HSE06-D3(BJ)//r²SCAN+rVV10 run on amorphous HfO2 with 6.7 OH/nm², reaction Hf(NO3)4 → Hf(NO3)3* + NO3* at a full inhibitor layer of butanethiol (bound by BuSH + OH* → C4H9S* + H2O; 3.3 per nm²), less one molecule per cell,, 1.19 nm² cell (remark: not checked against measurements; in the adsorbed product the ligand only bridges to the surface; one patch of a glass that a learned potential made) finished: reaction energy with the products still adsorbed, referenced to the separated reactants = -1.23 eV